Rb2HfBr4I2 (C2/m), +2.4% uniaxial strain along [010] | PBEsol | volume: 36.8 Å³ per atom
RbMgBi (P4/nmm) | CAM-B3LYP | calculated smallest direct gap: 3.273 eV
Sn5Si7 (P3m1, No. 156) | PBEsol (remark: without LO-TO splitting) | highest zone-center phonon frequency: 448 cm⁻¹
CsRbH2S2 (Pm, No. 6), -0.75% (100) biaxial strain | HSE06 | lattice constant a: 4.820 Å | lattice constant b: 5.264 Å | lattice constant c: 7.108 Å | density: 2.667 g/cm³ | mean distance to the nearest neighbour: 1.947 Å | shortest distance from H to its first shell of neighbours: 1.343 Å